Compound	Symmetry	System	Theory	Remark	Result
Co2FeSi	Fm-3m	substitutional tin on the iron site, 12.5% Sn doping	r2SCAN meta-GGA	-	density of electronic states g(E) within roughly 0.4 eV on either side of the Fermi level 0.321 states/eV per atom; spin polarization near EF -12.29 %; net spin magnetization integrated over the cell 43.98 Bohr magnetons; maximum spin magnetic moment on a single atom 3.107 Bohr magnetons
Mn6Cu5AuGa6	P-62m	intermediate pair configuration	HSE06 hybrid DFT	-	density of electronic states g(E) within roughly 0.4 eV on either side of the Fermi level 0.312 states/eV per atom; spin polarization near EF -49.03 %; net spin magnetization integrated over the cell 45.85 Bohr magnetons; maximum spin magnetic moment on a single atom 4.078 Bohr magnetons
V3Co	Pm-3n	Nb substituting for Co, 1 in 8	r²SCAN+SOC	-	density of electronic states g(E) within roughly 0.4 eV on either side of the Fermi level 0.929 states/eV per atom
CoAl3	P63/mmc	-	AM05	-	density of electronic states g(E) within roughly 0.4 eV on either side of the Fermi level 0.234 states/eV per atom
CoPtNi2	I-4m2	neutral nickel antisite on the platinum site, periodic cell with 32 atoms	DFT (PBEsol)	-	density of electronic states g(E) within roughly 0.4 eV on either side of the Fermi level 1.311 states/eV per atom; spin polarization near EF -55.68 %; net spin magnetization integrated over the cell 28.22 Bohr magnetons; maximum spin magnetic moment on a single atom 1.832 Bohr magnetons
LaRh2CoB	P4/mmm	neutral Rh vacancy, 30-atom cell	r2SCAN meta-GGA	-	density of electronic states g(E) within roughly 0.4 eV on either side of the Fermi level 0.424 states/eV per atom; spin polarization near EF -48.80 %; net spin magnetization integrated over the cell 4.855 Bohr magnetons; maximum spin magnetic moment on a single atom 1.195 Bohr magnetons
Mg3ScZr2	C2/m	neutral Mg vacancy (next to 6 Mg, 4 Sc and 2 Zr), 36-atom cell	r2SCAN meta-GGA	-	density of electronic states g(E) within roughly 0.4 eV on either side of the Fermi level 0.906 states/eV per atom
Au4Cu	I4/mmm	neutral Au vacancy (next to 12 Au), 25-atom cell	HSE12	-	density of electronic states g(E) within roughly 0.4 eV on either side of the Fermi level 0.206 states/eV per atom
VMo2TaS8	Pmm2	substitutional indium on the molybdenum site (site 2 of 2), substitution level 1/4	rVV10	-	density of electronic states g(E) within roughly 0.4 eV on either side of the Fermi level 0.561 states/eV per atom
Ca2Ag5Zn2	P4/mmm	Au substituting for Zn, 1 in 8	DFT (PBEsol)	-	density of electronic states g(E) within roughly 0.4 eV on either side of the Fermi level 0.378 states/eV per atom
Y3Pt2Au3	P31m	Gd substituting for Y, 1 in 9	PBEsol+SOC	-	density of electronic states g(E) within roughly 0.4 eV on either side of the Fermi level 0.583 states/eV per atom; net spin magnetization integrated over the cell 7.072 Bohr magnetons; maximum spin magnetic moment on a single atom 6.747 Bohr magnetons; largest single-atom μ_orb (magnitude) 0.051 Bohr magnetons
Mo10Si5P	C2	neutral silicon monovacancy (next to 10 Mo), periodic cell with 32 atoms	DFT-LDA	-	density of electronic states g(E) within roughly 0.4 eV on either side of the Fermi level 0.667 states/eV per atom
Pt2Cu3	P4/mmm	-	DFT (PBEsol)	-	density of electronic states g(E) within roughly 0.4 eV on either side of the Fermi level 0.794 states/eV per atom; Voigt–Reuss–Hill shear modulus 67.53 GPa; VRH Young's modulus 183.2 GPa; C11 318.3 GPa; C12 152.6 GPa; C13 195.5 GPa
YAuGe	Cmc21	-	r²SCAN+SOC	doubtful: the average over energy may be far from the value at the Fermi level itself, and can even change the other way	density of electronic states g(E) within roughly 0.4 eV on either side of the Fermi level 0.409 states/eV per atom
Sc3Zr5N8	R-3m	neutral scandium monovacancy, periodic cell with 32 atoms	HSE06 hybrid DFT	-	density of electronic states g(E) within roughly 0.4 eV on either side of the Fermi level 0.180 states/eV per atom
Sc4GaN3	P63/mmc	-	MN15-L	-	density of electronic states g(E) within roughly 0.4 eV on either side of the Fermi level 0.200 states/eV per atom
Ba2La4As3N2	I4/mmm	neutral arsenic monovacancy (8-fold site), periodic cell with 33 atoms	r2SCAN meta-GGA	-	density of electronic states g(E) within roughly 0.4 eV on either side of the Fermi level 0.329 states/eV per atom
BaIr2RhGa4	R-3m	Co substituting for Ir, 1 in 8	HSE06 hybrid DFT	-	density of electronic states g(E) within roughly 0.4 eV on either side of the Fermi level 0.326 states/eV per atom
211 MAX phase Ti2AlC	-	substitutional platinum on the titanium site, 25% Pt doping	LDA+SOC	-	density of electronic states g(E) within roughly 0.4 eV on either side of the Fermi level 0.524 states/eV per atom
Mg4NiRhCo2Sb4	I222	-	r2SCAN meta-GGA	-	density of electronic states g(E) within roughly 0.4 eV on either side of the Fermi level 0.419 states/eV per atom; spin polarization near EF -9.94 %; maximum spin magnetic moment on a single atom 1.276 Bohr magnetons; excess enthalpy over a mechanical mixture of Ibam Mg2RhCoSb2 and Ibam Mg2NiCoSb2 4.307 meV per atom
Ag3In	C2/m	neutral silver monovacancy (site 3 of 3), periodic cell with 32 atoms	HSE06 hybrid DFT	-	density of electronic states g(E) within roughly 0.4 eV on either side of the Fermi level 0.277 states/eV per atom
UPTe	I4/mmm	substitutional arsenic on the phosphorus site, substitution level 1/10	r2SCAN meta-GGA	-	density of electronic states g(E) within roughly 0.4 eV on either side of the Fermi level 0.773 states/eV per atom; spin polarization near EF 65.98 %; net spin magnetization integrated over the cell 19.33 Bohr magnetons; maximum spin magnetic moment on a single atom 2.037 Bohr magnetons
Nb3V2C2N3	P3m1	-	DFT (PBEsol)	-	density of electronic states g(E) within roughly 0.4 eV on either side of the Fermi level 0.517 states/eV per atom
L12 AuCu3	-	substitutional platinum on the copper site, substitution level 1/24	HISS	-	density of electronic states g(E) within roughly 0.4 eV on either side of the Fermi level 0.202 states/eV per atom